Calculated properties

Q: What does GGA-PBEsol give for Sn₄Cd₃PbSe₂Te₆ (Pm, No. 6)?
A: The formation enthalpy is -0.33 eV/atom.

Task: estimate the RPA@r2SCAN result for TiPt₂Al (Fm3̄m, No. 225).
Answer: formation enthalpy -0.93 eV/atom

Task: estimate the HSE06 result for HfRh₄Cu₂Si (P4/mmm, No. 123).
Answer: formation enthalpy -0.77 eV/atom

Q: What does r2SCAN+D4 give for InSiTe₃ (P3̄1m, No. 162) (remark: doubtful: it includes the strain energy of another functional's geometry)?
A: The formation enthalpy is -0.30 eV/atom.